{"compound": "trigonal YOF", "system": "vanadium atom occupying an yttrium lattice site", "method": "DFT (r2SCAN)", "V local moment for q = +1 (PAW sphere) [μ_B]": 0.96, "V local moment for q = 0 (PAW sphere) [μ_B]": 1.86, "V local moment for q = -1 (PAW sphere) [μ_B]": 2.62, "V local moment for q = -2 (PAW sphere) [μ_B]": 2.91, "V local moment for q = -3 (PAW sphere) [μ_B]": 2.62}